Calculated properties

Within rev-vdW-DF2, the reaction CH3C(O)NCH2* + O* → CH3C(O)NCH* + OH* on Rh(111) (remark: this method missed its lab check) is found to have an activation barrier from the separately adsorbed reactants of 1.52 eV.

A Cl atom (bonded to 3 Mo of the surface) of reacted MoCl5 (split into Cl4Mo (on Mo and O) and Cl (on Mo)) on half-monolayer (2×1) phase of O in triply coordinated sites on Mo(110) (adsorption density 0.89 nm⁻²) was studied in r²SCAN on r²SCAN+rVV10 geometries (remark: other products may be lower), where its Bader charge of Cl (ground state) equals -0.53 e, its Bader charge of Cl (with the core hole, counting its charge) equals -0.02 e and its adsorbate's gain of Bader electrons with the core hole (which overstates the charge transfer) equals 0.57.

An N atom (in C6H15NSi; bonded to 2 C and Si) of reacted SiH3(NiPr2) (split into C6H15NSi (on Al and Ru) and 2 × H (on Ru)) on clean RuAl(110) surface (adsorption density 1.00 nm⁻²) was studied in PBEsol ΔSCF on r²SCAN+rVV10 geometries (remark: not checked against measurements; other products may be lower), where its core-level N 1s binding-energy shift (relative to N bonded to 2 C and Si in gaseous SiH3(NiPr2), after adding the adsorbate-free surface's work function) equals -0.61 eV.

a short-circuited MoSi2(001)/Hf0.5Zr0.5O2(001)/MoSi2(001) capacitor with a ferroelectric Pca2_1 film and Si-terminated electrodes (8 cation planes thick, ordered alloy, tetragonal MoSi2 strained to fit the film, abrupt single-domain model, polarization counted from cubic fluorite, polarized from bottom to top, with one O moved from the film's outermost layer into the electrode at the bottom interface, one per 53 Å², neutral cell) was studied in LDA on r²SCAN+rVV10 geometries (remark: not checked against measurements; an unfinished lab check has two electrodes in the wrong order), where its energy to move that O into the electrode equals 3.31 eV.

Within r2SCAN meta-GGA, the bcc Mo(110) / L12 Al3Zr(111) junction (listed from the bottom up, matched at 12:3 surface cells, strained by up to 2.9%, close-packed rows parallel) (remark: this method missed its lab check; an idealized interface) is found to have a work of adhesion (between the lower Mo and the upper Al3Zr) of 3.72 J/m².

Within HSE06-D3(BJ)//r²SCAN+rVV10, the etch step (*Ge)GeCl3 → *GeCl + GeCl2(g) (GeCl2 leaving; once the site has reacted with 2 HCl) on Ge(111):Cl with one Cl per top Ge (1.25 nm² supercell) (remark: r2SCAN+rVV10 missed its lab check on desorption; includes the strain of a crowded layer) is found to have a reaction energy (to the separated products) of 0.10 eV and a desorption energy of the gaseous product of 0.45 eV.

Within PBEsol ΔSCF on r²SCAN+rVV10 geometries, an O atom (bonded to H and C, and to Zn of the surface; donating an H bond to O) of intact adsorbed iPrOH on bare, unpassivated amorphous InGaZnO4 (adsorption density 0.86 nm⁻²) (remark: its lab check passed, but had no case like this; one small patch, and a learned potential made the glass) is found to have a core-level O 1s binding energy (from the vacuum level of the adsorbate-free surface, calibrated to one measured line) of 538.66 eV and a core-level O 1s binding-energy shift (relative to the substrate's own line) of 2.58 eV.

Within optB88-vdW//rev-vdW-DF2, adsorbed SiH3SiH2SiH2 on Co/Si-terminated CoSi(100) (remark: the same calculation in rev-vdW-DF2 missed its lab check; an adsorbate has partly split; some starts fell apart, so it may be short-lived) is found to have a formation energy (against SiH4(g) and H2(g)) of -2.95 eV.

Within r2SCAN meta-GGA, HfWSi [Pnma] (geometry optimized at the r²SCAN level, axis convention b < a < c) is found to have a product ρλ of resistivity and mean free path (constant mean free path, along a) of 16.3 ×10⁻¹⁶ Ω m², a product ρλ of resistivity and mean free path (constant mean free path, along b) of 28.1 ×10⁻¹⁶ Ω m², a product ρλ of resistivity and mean free path (constant mean free path, along c) of 20.9 ×10⁻¹⁶ Ω m² and a product ρλ of resistivity and mean free path (constant mean free path, from the conductivity's mean over directions) of 20.7 ×10⁻¹⁶ Ω m².

the gas-phase dissociative ionization e⁻ + tmeda → (CH3)2NCHCH2N(CH3)2 + H⁺ + 2 e⁻ (parent molecule: tetramethylethylenediamine) was studied in PBE0-D3(BJ)//ωB97X-D3(BJ), where its thermochemical threshold energy at 0 K equals 17.23 eV.

Within PBEsol + non-self-consistent spin-orbit coupling, a free-standing 1.25 nm diameter [100] nanowire of Pt [Fm-3m] (32 atoms per repeat, 300 K, current along the wire) (remark: not checked against measurements) is found to have a ballistic conductance (Fermi level shifted by -0.2 eV) of 10.3 G₀, a ballistic conductance (Fermi level shifted by -0.1 eV) of 12.0 G₀, a ballistic conductance (Fermi level shifted by +0.1 eV) of 12.2 G₀ and a ballistic conductance (Fermi level shifted by +0.2 eV) of 10.8 G₀.

the H2O/2OH defect from one additional water molecule in amorphous In-Ga-Zn-O (cation composition 4:1:1) (at a site beside a void where it rests at charge 0 as two hydroxyls, with O bonded to In at 2.29 Å, In at 2.30 Å, In at 2.36 Å, and O bonded to In at 2.16 Å, In at 2.26 Å, In at 2.29 Å) was studied in HISS (remark: a learned potential made the glass; not checked against measurements, and a related check on crystals missed; one site in one model; includes a lasting rearrangement of the glass), where its energy as two hydroxyls less that as the whole molecule equals -0.90 eV.

Within PBE0-D3(BJ)//ωB97X-D3(BJ), gaseous AuMe (name: methylgold) (remark: not checked against measurements) is found to have a vertical ionization energy of 9.40 eV, an adiabatic ionization energy of 9.33 eV, a vertical electron affinity of 0.54 eV, an adiabatic electron affinity of 0.62 eV and an anion vertical detachment energy of 0.70 eV.

Within HSE06-D3(BJ)//r²SCAN+rVV10, the reaction Ru(tmm)(CO)3 → Ru(tmm)(CO)2* + CO (Ru(tmm)(CO)3 = tricarbonyl(trimethylenemethane)ruthenium) at a full inhibitor layer of acetylacetone (enol) (bound by Hacac + OH* → C5H7O2* + H2O; 2.8 per nm²) on w-CoO(0001) with a bridging OH density of 5.7 × 10¹⁴ cm⁻² (Co native oxide model) (surface cell area 1.40 nm²) (remark: not checked against measurements; a higher saddle may lie on the way) is found to have a transition-state energy (relative to the separated reactants) of 2.31 eV, an activation barrier (from the adsorbed state) of 2.84 eV and a shift of the transition-state energy by the inhibitor (inhibited less uninhibited surface, each at its best site) of 1.12 eV.

substitutional F on the O site in amorphous In-Zn-O (In:Zn = 5:1) (site: O, original bonds: O–In 2.06 Å, O–In 2.13 Å, O–In 2.24 Å) was studied in HSE06 hybrid DFT (remark: a learned potential made the glass; not checked against measurements; one site in one model), where its transition level below conduction band (+1/-1) equals -1.64 eV.

hydroxylated anatase TiO2(001), with 4.7 terminal OH per nm², after replacing 0.8 OH per nm² by Cl (1.28 nm² supercell) was studied in r²SCAN+rVV10 (remark: a rebuilt layer, which a real surface needn't reach), where its number of broken back bonds in the cell equals 1.

Within HSE06+rVV10 on r²SCAN+rVV10 geometries, one Zr atom on free-standing single-layer 1H-MoS2 with a lone substitutional Nb on one Mo position (remark: the same calculation in r2SCAN+rVV10 missed its lab check) is found to have an energy relative to the free atom (at the transition state for passing through) of -1.94 eV and an energy relative to an adatom on the pristine sheet (at the transition state for passing through) of 1.19 eV.

aqueous [Cu(C3H4N2)(OH)] (linear, singlet, ligand bound by 1 ring N, protonated at ring N; ligand, in any protonation state: imidazole) was studied in B3LYP-D4/C-PCM with 12 explicit outer waters, where its mean bond length from Cu to the ligand's ring N equals 1.882 Å, its mean bond length from Cu to hydroxide equals 1.848 Å, its number of hydrogen bonds donated to the outer waters equals 2 and its number of hydrogen bonds accepted from the outer waters equals 2.

one Mo atom on free-standing monolayer 1H-MoSe2 with two neighbouring empty Se columns (at the transition state for passing through) was studied in r²SCAN+rVV10, where its distance from the sheet's mid-plane equals 1.52 Å, its Bader charge of Mo equals 0.58 e, its shortest Mo-Mo distance equals 2.21 Å, its shortest Mo-Se distance equals 2.47 Å and its deformation energy of the sheet equals 4.09 eV.

Zr5Sb3S [P6_3/mcm] (geometry optimized at the r²SCAN level) was studied in r²SCAN + Boltzmann transport with a constant relaxation time (remark: this method missed its lab check on Hall coefficients for a constant mean free path; a component's sign depends on the scattering that is assumed; so anisotropic that a polycrystal's value can lie far from the mean), where its ordinary weak-field Hall coefficient at 295 K (negative if electron-like) (field along a) equals -0.927 ×10⁻¹⁰ m³/C, its ordinary weak-field Hall coefficient at 295 K (negative if electron-like) (field along c) equals 6.14 ×10⁻¹⁰ m³/C and its ordinary weak-field Hall coefficient at 295 K (negative if electron-like) (averaged over directions) equals 1.43 ×10⁻¹⁰ m³/C.

The removal of one surface atom as NO(g) on initially bare cubic TaN(100), after replacing 7.8 N per nm² by O (0.77 nm² supercell) was studied in r²SCAN+rVV10 (remark: not checked against measurements; a rebuilt layer, which a real surface needn't reach; an upper bound; its electronic state is in doubt; the starting surface has a lower form), where its removal energy (at the easiest site found, with any ligands taken from the surface) equals 8.84 eV.

An O atom (bonded to 3 In; 3.93 Å from the defect) at an O vacancy holding one H (charge -1; as H on metal; the missing O was bonded to 2 In and 1 Zn; nearest metals In at 2.0 Å, Zn at 2.3 Å, In at 2.5 Å, Ga at 2.8 Å and Ga at 3.4 Å) in amorphous In-Ga-Zn oxide (In:Ga:Zn = 3:2:1) was studied in HSE06 on r²SCAN geometries (remark: such values missed their lab check; a learned potential made the glass; it may ionize in a larger cell; metals trap two of the electrons, and in HSE06 such forms are almost never as stable as charge +1), where its quadrupole coupling C_Q of ¹⁷O equals 4.92 MHz.

Within HSE06 hybrid DFT, a complex of a substitutional platinum atom and a substitutional gallium atom in c-Si (spin magnetic moments of 1 and 0 μB in charge states 0 and -1, respectively) (remark: the spin is unsure) is found to have a mass-weighted displacement ΔQ between the charge states (0/-1) of 3.04 amu^½ Å and a largest displacement of an atom between the charge states (0/-1) of 0.16 Å.

Within r²SCAN-D4//ωB97X-D3(BJ), the formation of MoOF3 and HF from MoOF4 and a free H atom via gas-phase abstraction (remark: the same calculation in ωB97M-V missed its lab check on transition metals' reaction enthalpies) is found to have a reaction enthalpy at 298 K of -84.1 kJ/mol.